Relaxed structures from a DFT study of these cases:
- the reaction Hf(Me2amd)* + F* + H(Me2amd)(g) → Hf(Me2amd)2* + HF(g) (Me2amd = N,N'-dimethylacetamidinate) at the added Hf atom (originally bonded to 6 F) on HfF4(100) with one added HfF4 unit
- the reaction Hf(Me2amd)2* + 2 F* → HfF2(Me2amd)2(g) (Me2amd = N,N'-dimethylacetamidinate) at the added Hf atom (originally bonded to 6 F) on HfF4(100) with one added HfF4 unit
- the reaction Hf* + 4 F* → HfF4(g) at the added Hf atom (originally bonded to 6 F) on HfF4(100) with one added HfF4 unit
- the reaction Hf* + 4 F* + 2 H(Me2amd)(g) → HfF2(Me2amd)2(g) + 2 HF(g) (Me2amd = N,N'-dimethylacetamidinate) at the added Hf atom (originally bonded to 6 F) on HfF4(100) with one added HfF4 unit
- the etch reaction HfF4(s) + 2 H(Me2amd)(g) → HfF2(Me2amd)2(g) + 2 HF(g) (Me2amd = N,N'-dimethylacetamidinate) of bulk HfF4 (C2/c)
- the added Hf atom (originally bonded to 6 F) carrying 1 Me2amd (the surface has 1 F fewer; Me2amd = N,N'-dimethylacetamidinate) on HfF4(100) with one added HfF4 unit
- the added Hf atom (originally bonded to 6 F) carrying 2 Me2amd (the surface has 2 F fewer; Me2amd = N,N'-dimethylacetamidinate) on HfF4(100) with one added HfF4 unit

They can include metastable forms and reference structures, such as a clean host or a free molecule. Learned potentials proposed many of the starting structures, and made any amorphous part.

A slab (C8F130H18Hf33N4), relaxed in r2SCAN+rVV10 with the first 54 atoms held:
193
Lattice="12.5099 0 0 -3.1301 12.1119 0 0 0 35" pbc="T T F"
F 6.862 3.337 6
F -0.847 4.198 6.009
F -0.958 9.393 6
F 3.844 10.254 6.009
F 12.185 1.041 6.611
F 3.534 3.062 6.595
F 4.365 7.097 6.611
F 8.224 9.118 6.595
F 9.27 5.714 6.898
F 1.45 11.769 6.898
F 7.005 0.626 7.086
F -0.815 6.682 7.086
F 9.272 3.13 7.294
F 1.452 9.186 7.294
Hf 7.364 2.529 7.61
Hf 10.753 4.718 7.566
Hf -0.456 8.585 7.61
Hf 2.933 10.774 7.566
F 1.586 2.205 8.095
F 6.276 8.261 8.095
F 4.196 5.037 8.199
F 8.885 11.093 8.199
F 5.468 2.561 8.308
F 10.158 8.617 8.308
F 11.482 2.902 8.389
F 3.661 8.958 8.389
Hf -0.117 1.059 8.47
Hf 3.429 3.119 8.461
Hf 4.573 7.115 8.47
Hf 8.118 9.175 8.461
F 7.421 4.031 8.985
F -0.319 5.206 9.028
F -0.399 10.087 8.985
F 4.371 11.262 9.028
F 1.973 4.347 9.243
F 6.662 10.404 9.243
F 10.512 0.708 9.254
F 3.602 1.217 9.28
F 8.157 1.512 9.276
F 6.129 6.044 9.302
F 2.691 6.764 9.254
F 8.292 7.274 9.28
F 0.337 7.568 9.277
F -1.691 12.1 9.302
F 9.638 5.04 9.384
F 1.818 11.096 9.384
F 0.243 1.979 10.409
F 4.248 3.604 10.396
Hf 7.881 5.522 10.368
Hf 1.084 5.927 10.354
F 4.932 8.034 10.409
F 8.938 9.661 10.396
Hf 0.06 11.578 10.368
Hf 5.774 11.983 10.354
F 7.151 0.311 11.393
F 6.272 4.614 11.401
F 2.773 5.4 11.43
F -0.666 6.388 11.409
F 0.88 9.954 11.421
F -1.533 10.657 11.415
F 7.46 11.45 11.431
F 4.674 0.374 11.499
F 2.289 0.928 11.512
F 9.448 1.503 11.534
F 8.637 3.915 11.475
F 0.601 4.213 11.467
F 9.355 6.464 11.481
F 6.971 6.982 11.514
F 1.605 7.563 11.518
F 5.297 10.259 11.462
F -0.008 0.39 12.345
Hf 0.915 2.271 12.321
Hf 4.389 4.429 12.311
Hf 5.599 8.331 12.339
Hf 9.068 10.482 12.326
F 2.779 3.091 12.358
F 4.678 6.451 12.367
F 7.472 9.136 12.373
F 5.19 2.584 12.699
F 11.434 2.575 12.717
F 3.597 8.636 12.723
F 9.868 8.622 12.72
F 10.315 4.75 13.019
Hf 5.976 0.721 13.103
F 7.556 2.085 13.066
Hf 9.441 2.861 13.141
Hf 10.641 6.76 13.092
Hf 1.603 8.937 13.125
F 2.542 10.821 13.129
F -0.255 8.103 13.179
F 0.224 10.363 13.789
F 4.026 0.658 13.919
F 5.732 4.757 13.901
F -0.25 5.723 13.912
F 8.7 6.545 13.949
F -2.151 10.81 13.917
F 4.54 11.881 13.882
F 1.615 1.234 13.997
F 0.909 3.59 13.967
F 3.202 4.842 14.033
F 1.937 6.961 13.953
F 6.32 7.274 14.011
F 5.575 9.651 13.972
F 7.818 10.915 14.03
F 9.747 1.02 14.102
F 8.108 4.142 14.086
F 6.137 1.463 15.047
F 10.246 3.273 15.036
Hf 1.406 5.275 15.03
F -1.791 7.463 15.034
Hf -0.605 11.78 15.013
Hf 7.167 5.691 15.082
F 2.158 9.181 15.064
Hf 6.073 11.311 15.124
F 1.248 11.34 15.884
F 0.43 6.843 16.027
F -2.407 12.058 16.035
F 5.35 6.067 16.069
F -0.889 9.955 16.072
F 4.28 10.583 16.051
F 8.348 0.755 16.245
F 2.274 3.7 16.18
F 6.714 3.957 16.219
F -0.146 4.429 16.237
F 8.938 5.252 16.219
F 6.688 9.713 16.303
F 2.871 1.14 16.391
F 7.521 7.252 16.357
F 7.524 12.04 16.446
F 2.674 6.078 16.462
Hf -0.957 8.088 16.921
F 9.567 8.59 16.939
Hf 6.897 2.022 16.979
Hf 10.467 4.111 16.996
F 3.657 8.353 16.985
F 4.877 2.407 17.099
Hf 2.5 10.211 17.095
F 11.285 2.203 17.156
F 8.768 2.945 17.246
F 1.041 8.746 17.328
F -1.585 6.189 17.423
F 6.181 0.152 17.463
Hf 4.191 6.582 17.724
Hf 12.198 0.42 17.773
Hf 2.984 2.736 17.839
F 1.067 1.971 17.913
Hf 7.66 8.697 17.911
F 4.213 4.568 17.985
F 8.644 10.528 18.107
F 5.944 7.332 18.283
F 0.908 10.985 18.308
F -1.673 11.708 18.493
F 6.827 2.375 18.836
F -1.068 8.634 18.752
F 3.271 10.011 18.823
F 10.568 4.074 18.874
F 8.503 7.52 19.136
F 6.532 9.63 19.135
F 3.461 1.311 19.157
F 2.2 3.82 19.195
F 3.323 6.813 19.387
F 11.492 0.736 19.504
Hf -0.208 11.4 20.023
H 6.714 0.337 20.408
H 1.279 7.751 20.498
H 9.978 8.687 20.642
H 5.54 1.559 20.87
N 0.752 9.738 21.002
H 8.591 9.698 21.023
N -2.038 10.662 21.026
N 1.691 11.733 21.016
C 5.908 0.565 21.112
H -0.364 7.994 21.092
C 0.669 8.31 21.214
N 1.824 0.619 21.288
H 0.931 2.535 21.299
C 9.641 9.505 21.27
C 1.861 10.435 21.258
H 3.212 8.793 21.434
H 3.989 10.38 21.362
H 2.681 2.496 21.46
C -2.249 11.829 21.605
C 1.765 1.985 21.747
C 3.133 9.832 21.747
H 6.328 0.594 22.123
H 11.719 0.909 22.118
H 0.991 8.037 22.223
H 9.691 9.176 22.314
C 12.251 0.041 22.51
H 8.427 11.322 22.6
H 1.673 2.045 22.837
H 3.159 9.871 22.84
H 0.117 0.305 23.501

A slab (C8F130H18Hf33N4), relaxed in r2SCAN+rVV10 with the first 54 atoms held:
193
Lattice="12.5099 0 0 -3.1301 12.1119 0 0 0 35" pbc="T T F"
F 6.862 3.337 6
F -0.847 4.198 6.009
F -0.958 9.393 6
F 3.844 10.254 6.009
F 12.185 1.041 6.611
F 3.534 3.062 6.595
F 4.365 7.097 6.611
F 8.224 9.118 6.595
F 9.27 5.714 6.898
F 1.45 11.769 6.898
F 7.005 0.626 7.086
F -0.815 6.682 7.086
F 9.272 3.13 7.294
F 1.452 9.186 7.294
Hf 7.364 2.529 7.61
Hf 10.753 4.718 7.566
Hf -0.456 8.585 7.61
Hf 2.933 10.774 7.566
F 1.586 2.205 8.095
F 6.276 8.261 8.095
F 4.196 5.037 8.199
F 8.885 11.093 8.199
F 5.468 2.561 8.308
F 10.158 8.617 8.308
F 11.482 2.902 8.389
F 3.661 8.958 8.389
Hf -0.117 1.059 8.47
Hf 3.429 3.119 8.461
Hf 4.573 7.115 8.47
Hf 8.118 9.175 8.461
F 7.421 4.031 8.985
F -0.319 5.206 9.028
F -0.399 10.087 8.985
F 4.371 11.262 9.028
F 1.973 4.347 9.243
F 6.662 10.404 9.243
F 10.512 0.708 9.254
F 3.602 1.217 9.28
F 8.157 1.512 9.276
F 6.129 6.044 9.302
F 2.691 6.764 9.254
F 8.292 7.274 9.28
F 0.337 7.568 9.277
F -1.691 12.1 9.302
F 9.638 5.04 9.384
F 1.818 11.096 9.384
F 0.243 1.979 10.409
F 4.248 3.604 10.396
Hf 7.881 5.522 10.368
Hf 1.084 5.927 10.354
F 4.932 8.034 10.409
F 8.938 9.661 10.396
Hf 0.06 11.578 10.368
Hf 5.774 11.983 10.354
F 7.154 0.313 11.397
F 6.278 4.605 11.405
F 2.774 5.399 11.43
F -0.672 6.389 11.398
F 0.867 9.959 11.435
F -1.535 10.661 11.42
F 7.458 11.449 11.428
F 4.67 0.384 11.5
F 2.288 0.928 11.511
F 9.449 1.506 11.526
F 8.654 3.915 11.463
F 0.601 4.213 11.468
F 9.354 6.458 11.484
F 6.971 6.977 11.519
F 1.601 7.558 11.526
F 5.294 10.259 11.455
F -0.013 0.39 12.339
Hf 0.914 2.268 12.323
Hf 4.389 4.428 12.31
Hf 5.599 8.335 12.339
Hf 9.066 10.484 12.327
F 2.779 3.088 12.357
F 4.681 6.449 12.364
F 7.472 9.134 12.37
F 5.18 2.582 12.72
F 11.433 2.58 12.725
F 3.598 8.632 12.717
F 9.871 8.625 12.72
Hf 5.974 0.718 13.106
F 7.553 2.083 13.069
Hf 9.434 2.861 13.131
F 10.32 4.754 13.05
Hf 10.645 6.764 13.085
Hf 1.611 8.941 13.137
F 2.543 10.819 13.097
F -0.256 8.11 13.172
F 0.236 10.342 13.843
F 5.715 4.767 13.907
F -0.219 5.737 13.878
F 8.698 6.571 13.95
F -2.154 10.813 13.93
F 4.52 11.878 13.902
F 4.041 0.612 13.95
F 1.604 1.212 13.996
F 0.918 3.582 13.968
F 8.089 4.173 14.028
F 3.193 4.845 14.027
F 1.943 6.992 13.981
F 6.312 7.287 14.022
F 5.569 9.669 13.954
F 7.829 10.924 14.016
F 9.745 1.001 14.072
F 10.174 3.233 15.045
Hf 1.407 5.277 15.024
F -1.783 7.442 15.031
Hf -0.619 11.767 15.036
F 6.136 1.455 15.05
Hf 7.171 5.696 15.069
F 2.209 9.239 15.065
Hf 6.082 11.32 15.122
F 1.159 11.322 16.032
F 5.37 6.058 16.082
F 0.437 6.812 16.055
F -0.935 9.936 16.103
F 4.334 10.585 16.096
F -2.378 12.02 16.127
F 8.354 0.786 16.231
F 2.228 3.744 16.219
F 6.735 3.944 16.19
F -0.187 4.413 16.175
F 8.921 5.227 16.191
F 6.778 9.694 16.201
F 2.84 1.208 16.315
F 2.705 6.104 16.426
F 7.533 7.231 16.394
F 7.522 12.042 16.456
Hf -0.952 8.058 16.918
Hf 6.888 2.025 16.981
F 4.873 2.446 17.03
Hf 10.45 4.098 16.987
F 3.668 8.356 16.982
F 9.573 8.559 16.988
F 11.28 2.2 17.122
Hf 2.535 10.209 17.137
F 8.745 2.953 17.32
F 1.037 8.773 17.298
F 10.889 6.145 17.37
F 6.168 0.15 17.452
Hf 4.204 6.589 17.72
Hf 12.172 0.45 17.81
Hf 2.998 2.732 17.825
F 1.055 2.001 17.912
Hf 7.639 8.728 17.896
F 4.17 4.575 17.969
F 8.658 10.543 18.117
F 5.963 7.312 18.318
F 1.023 10.873 18.546
F 6.741 2.35 18.842
F -1.026 8.343 18.789
F 3.396 10.007 18.818
F -1.76 11.798 18.753
F 3.512 1.18 18.917
F 10.619 4.062 18.864
F 6.382 9.755 18.89
F 8.462 7.766 19.316
F 2.374 3.613 19.398
F 3.307 6.772 19.37
F 11.36 0.794 19.485
Hf -0.167 11.472 20.141
H 1.135 7.785 20.316
H 2.294 9.056 20.688
H 3.296 11.68 20.707
H 8.864 11.16 20.928
H 6.429 1.295 21.04
C 1.368 8.591 21.018
H 10.383 7.571 21.061
H 8.869 9.401 21.069
N 0.327 9.593 21.06
N -1.746 10.339 21.111
N 4.572 0.301 21.268
C -0.948 9.302 21.338
C 6.015 0.336 21.361
C 9.353 10.319 21.415
N 2.487 0.977 21.492
H 0.472 1.461 21.496
H 1.533 2.858 21.64
C 3.766 1.209 21.8
C -1.443 7.98 21.809
C 1.401 1.815 21.942
H 4.011 3.297 22.034
H -0.632 7.276 21.972
H 1.546 8.148 22.003
H 6.358 0.125 22.38
H 9.176 10.413 22.493
C 4.203 2.385 22.606
H -2.01 8.104 22.734
H 5.26 2.338 22.854
H 1.281 1.776 23.031
H 3.615 2.455 23.522

A slab (C8F130H18Hf33N4), relaxed in r2SCAN+rVV10 with the first 54 atoms held:
193
Lattice="12.5099 0 0 -3.1301 12.1119 0 0 0 35" pbc="T T F"
F 6.862 3.337 6
F -0.847 4.198 6.009
F -0.958 9.393 6
F 3.844 10.254 6.009
F 12.185 1.041 6.611
F 3.534 3.062 6.595
F 4.365 7.097 6.611
F 8.224 9.118 6.595
F 9.27 5.714 6.898
F 1.45 11.769 6.898
F 7.005 0.626 7.086
F -0.815 6.682 7.086
F 9.272 3.13 7.294
F 1.452 9.186 7.294
Hf 7.364 2.529 7.61
Hf 10.753 4.718 7.566
Hf -0.456 8.585 7.61
Hf 2.933 10.774 7.566
F 1.586 2.205 8.095
F 6.276 8.261 8.095
F 4.196 5.037 8.199
F 8.885 11.093 8.199
F 5.468 2.561 8.308
F 10.158 8.617 8.308
F 11.482 2.902 8.389
F 3.661 8.958 8.389
Hf -0.117 1.059 8.47
Hf 3.429 3.119 8.461
Hf 4.573 7.115 8.47
Hf 8.118 9.175 8.461
F 7.421 4.031 8.985
F -0.319 5.206 9.028
F -0.399 10.087 8.985
F 4.371 11.262 9.028
F 1.973 4.347 9.243
F 6.662 10.404 9.243
F 10.512 0.708 9.254
F 3.602 1.217 9.28
F 8.157 1.512 9.276
F 6.129 6.044 9.302
F 2.691 6.764 9.254
F 8.292 7.274 9.28
F 0.337 7.568 9.277
F -1.691 12.1 9.302
F 9.638 5.04 9.384
F 1.818 11.096 9.384
F 0.243 1.979 10.409
F 4.248 3.604 10.396
Hf 7.881 5.522 10.368
Hf 1.084 5.927 10.354
F 4.932 8.034 10.409
F 8.938 9.661 10.396
Hf 0.06 11.578 10.368
Hf 5.774 11.983 10.354
F 7.153 0.316 11.396
F 6.279 4.604 11.405
F 2.773 5.398 11.43
F -0.672 6.391 11.398
F 0.868 9.958 11.432
F -1.534 10.66 11.42
F 7.458 11.448 11.43
F 4.67 0.383 11.501
F 2.287 0.927 11.511
F 9.448 1.506 11.527
F 8.655 3.914 11.463
F 0.6 4.213 11.468
F 9.354 6.457 11.485
F 6.972 6.977 11.519
F 1.602 7.559 11.524
F 5.294 10.259 11.456
F -0.013 0.39 12.34
Hf 0.914 2.268 12.323
Hf 4.389 4.428 12.309
Hf 5.599 8.334 12.339
Hf 9.067 10.483 12.327
F 2.78 3.087 12.356
F 4.681 6.449 12.361
F 7.473 9.134 12.37
F 5.182 2.582 12.719
F 11.433 2.58 12.725
F 3.599 8.632 12.718
F 9.871 8.625 12.72
Hf 5.975 0.718 13.106
F 7.554 2.084 13.076
Hf 9.434 2.861 13.132
F 10.32 4.754 13.052
Hf 10.645 6.764 13.086
Hf 1.61 8.941 13.133
F 2.545 10.82 13.096
F -0.256 8.112 13.173
F 0.236 10.347 13.836
F 4.041 0.616 13.947
F 5.714 4.767 13.906
F -0.216 5.737 13.872
F -2.153 10.812 13.931
F 4.526 11.878 13.895
F 1.603 1.211 13.996
F 0.918 3.579 13.967
F 8.09 4.178 14.023
F 3.192 4.843 14.025
F 8.698 6.574 13.951
F 1.943 6.992 13.978
F 6.309 7.285 14.021
F 5.573 9.667 13.957
F 7.83 10.918 14.021
F 9.75 1 14.071
F 10.167 3.232 15.048
Hf 1.405 5.276 15.02
F -1.78 7.438 15.032
Hf -0.616 11.768 15.035
F 6.135 1.445 15.055
Hf 7.171 5.696 15.07
F 2.204 9.24 15.06
Hf 6.084 11.322 15.12
F 1.166 11.326 16.024
F 5.373 6.048 16.086
F 0.435 6.806 16.053
F -0.924 9.931 16.099
F 4.327 10.594 16.084
F -2.372 12.015 16.13
F 8.358 0.788 16.23
F 2.225 3.747 16.22
F 6.739 3.936 16.183
F -0.193 4.412 16.17
F 8.92 5.229 16.195
F 6.76 9.7 16.223
F 2.844 1.209 16.315
F 2.706 6.105 16.416
F 7.532 7.237 16.388
F 7.528 12.042 16.454
Hf -0.947 8.057 16.921
F 3.682 8.354 16.944
Hf 6.889 2.021 16.984
F 4.874 2.449 17.039
Hf 10.449 4.099 16.99
F 9.58 8.561 16.988
F 11.276 2.199 17.123
Hf 2.537 10.203 17.126
F 8.744 2.953 17.326
F 1.048 8.76 17.289
F 10.891 6.146 17.377
F 6.175 0.144 17.462
Hf 4.199 6.598 17.713
Hf 12.176 0.452 17.808
Hf 2.995 2.738 17.827
F 1.053 2.008 17.902
Hf 7.647 8.726 17.899
F 4.158 4.583 17.975
F 8.669 10.543 18.11
F 5.954 7.327 18.311
F 1.028 10.862 18.528
F 6.742 2.352 18.844
F -1.007 8.355 18.792
F 3.398 9.968 18.803
F -1.752 11.81 18.757
F 3.501 1.184 18.922
F 10.623 4.06 18.866
F 6.423 9.743 18.944
F 3.275 6.798 19.346
F 8.471 7.716 19.284
F 2.371 3.601 19.408
F 11.368 0.794 19.485
Hf -0.143 11.477 20.133
H 1.22 7.844 20.456
H 3.426 11.628 20.469
H 2.33 9.153 20.839
H 8.845 11.126 20.843
H 6.634 1.189 21.009
H 8.887 9.365 20.969
N 4.742 0.252 21.145
H 10.435 7.571 21.071
C 1.404 8.671 21.148
N 0.338 9.648 21.127
N -1.752 10.346 21.08
C 6.186 0.215 21.216
C 9.337 10.291 21.335
C -0.943 9.333 21.358
N 2.681 0.902 21.579
C 3.99 1.109 21.806
H 0.674 1.368 21.788
H 1.729 2.779 21.775
C -1.426 8.008 21.834
H -0.606 7.325 22.037
C 1.642 1.745 22.121
H 4.231 3.17 22.223
H 1.555 8.258 22.15
H 3.4 11.98 22.197
H 9.124 10.37 22.408
C 4.486 2.21 22.68
H -2.026 8.135 22.737
H 5.562 2.16 22.822
H 1.641 1.739 23.217
H 3.989 2.177 23.651

A slab (C8F130H18Hf33N4), relaxed in r2SCAN+rVV10 with the first 54 atoms held:
193
Lattice="12.5099 0 0 -3.1301 12.1119 0 0 0 35" pbc="T T F"
F 6.862 3.337 6
F -0.847 4.198 6.009
F -0.958 9.393 6
F 3.844 10.254 6.009
F 12.185 1.041 6.611
F 3.534 3.062 6.595
F 4.365 7.097 6.611
F 8.224 9.118 6.595
F 9.27 5.714 6.898
F 1.45 11.769 6.898
F 7.005 0.626 7.086
F -0.815 6.682 7.086
F 9.272 3.13 7.294
F 1.452 9.186 7.294
Hf 7.364 2.529 7.61
Hf 10.753 4.718 7.566
Hf -0.456 8.585 7.61
Hf 2.933 10.774 7.566
F 1.586 2.205 8.095
F 6.276 8.261 8.095
F 4.196 5.037 8.199
F 8.885 11.093 8.199
F 5.468 2.561 8.308
F 10.158 8.617 8.308
F 11.482 2.902 8.389
F 3.661 8.958 8.389
Hf -0.117 1.059 8.47
Hf 3.429 3.119 8.461
Hf 4.573 7.115 8.47
Hf 8.118 9.175 8.461
F 7.421 4.031 8.985
F -0.319 5.206 9.028
F -0.399 10.087 8.985
F 4.371 11.262 9.028
F 1.973 4.347 9.243
F 6.662 10.404 9.243
F 10.512 0.708 9.254
F 3.602 1.217 9.28
F 8.157 1.512 9.276
F 6.129 6.044 9.302
F 2.691 6.764 9.254
F 8.292 7.274 9.28
F 0.337 7.568 9.277
F -1.691 12.1 9.302
F 9.638 5.04 9.384
F 1.818 11.096 9.384
F 0.243 1.979 10.409
F 4.248 3.604 10.396
Hf 7.881 5.522 10.368
Hf 1.084 5.927 10.354
F 4.932 8.034 10.409
F 8.938 9.661 10.396
Hf 0.06 11.578 10.368
Hf 5.774 11.983 10.354
F 7.175 0.329 11.431
F 6.287 4.597 11.421
F 2.779 5.398 11.429
F -0.67 6.349 11.407
F 5.288 10.26 11.448
F -1.54 10.659 11.389
F 7.454 11.454 11.427
F 4.675 0.41 11.481
F 2.289 0.933 11.5
F 9.444 1.522 11.511
F 8.675 3.903 11.452
F 0.623 4.2 11.475
F 6.974 6.979 11.511
F 1.634 7.564 11.514
F 0.822 9.962 11.456
F 9.339 6.417 11.55
F -0.011 0.389 12.331
Hf 0.918 2.265 12.336
Hf 4.385 4.423 12.317
Hf 5.609 8.33 12.326
F 7.469 9.142 12.346
Hf 9.076 10.48 12.3
F 2.794 3.083 12.381
F 4.695 6.441 12.354
F 5.186 2.571 12.75
F 3.615 8.609 12.701
F 9.847 8.616 12.716
F 11.433 2.585 12.751
F -0.261 8.133 13.035
F 2.534 10.798 12.965
Hf 5.957 0.694 13.117
Hf 9.424 2.866 13.119
F 10.333 4.759 13.147
Hf 1.626 8.926 13.106
F 7.564 2.042 13.169
Hf 10.667 6.788 13.153
F 4.021 0.476 13.936
F 8.039 4.241 13.923
F 5.657 4.773 13.941
F -0.158 5.762 13.864
F 5.595 9.67 13.932
F -2.073 10.787 13.854
F 9.752 0.922 13.977
F 1.627 1.194 13.971
F 0.947 3.569 13.998
F 3.151 4.9 14.025
F 6.332 7.281 14.016
F 7.907 10.919 13.999
F 4.432 11.802 14.003
F 8.759 6.611 14.074
F 1.903 7.103 14.081
F 0.336 10.184 14.071
F 2.58 9.386 14.991
F 6.046 1.399 15.076
F 10.037 3.139 15.065
Hf 1.397 5.269 15.083
Hf 7.156 5.69 15.075
F -1.644 7.578 15.054
Hf 6.153 11.309 15.088
Hf -0.687 11.709 15.074
F 0.616 0.017 15.997
F 8.36 0.814 16.121
F 6.666 3.863 16.133
F -0.243 4.327 16.104
F 5.393 6.074 16.14
F 0.43 6.689 16.138
F 6.993 9.667 16.058
F 1.146 11.358 16.131
F 8.783 5.101 16.205
F -1.08 10.016 16.163
F 4.575 10.468 16.234
F 2.777 1.194 16.304
F 2.219 3.815 16.384
F 2.792 6.244 16.376
F 7.577 7.223 16.428
F 7.465 12.053 16.488
F 1.07 8.861 16.865
Hf 2.61 10.212 16.896
Hf 6.916 1.999 16.952
Hf 10.421 4.082 16.979
F 4.871 2.304 17.122
Hf -0.855 8.03 17.148
F 11.278 2.193 17.154
F 10.719 6.099 17.156
F 6.319 0.041 17.404
F 8.73 2.91 17.37
F 9.66 8.431 17.382
F 3.582 8.481 17.55
Hf 12.162 0.431 17.816
Hf 4.186 6.516 17.8
Hf 3.01 2.603 17.891
F 4.163 4.512 17.937
Hf 7.589 8.729 17.888
F 1.049 2.022 18.001
F 8.555 10.541 18.139
F 5.941 7.253 18.331
F -1.745 11.736 18.466
F -0.102 7.114 18.642
F -0.698 9.491 18.632
F 6.128 9.772 18.578
F 1.765 10.489 18.661
F 6.772 2.236 18.826
F 3.5 0.899 18.885
F 10.608 4.101 18.85
F 11.416 0.757 19.524
F 3.412 6.554 19.518
F 8.149 7.918 19.507
F 2.645 3.381 19.576
Hf -0.219 11.111 19.927
H 6.53 0.521 20.657
H 10.287 8.291 20.655
H 5.177 1.632 20.762
H 1.806 7.869 20.844
N -2.017 10.336 20.919
H 0.061 7.769 20.966
N 1.513 11.775 21.124
N 1.757 0.302 21.209
C 5.606 0.735 21.203
N 0.79 9.697 21.221
H 3.726 9.699 21.15
H 0.988 2.252 21.448
C 0.935 8.264 21.377
C 10.065 9.046 21.406
C 1.804 10.532 21.47
H 2.73 2.089 21.602
H 8.987 9.006 21.579
C -2.19 11.446 21.621
C 1.784 1.605 21.829
C 3.13 10.083 21.985
H 5.863 0.968 22.242
H -1.927 8.769 22.333
H 1.021 7.986 22.434
H 3.68 10.904 22.439
H 11.939 0.428 22.632
H 3.018 9.271 22.702
H 8.665 10.778 22.803
C 9.363 11.609 22.753
H 1.689 1.539 22.918
H -2.606 11.668 23.701
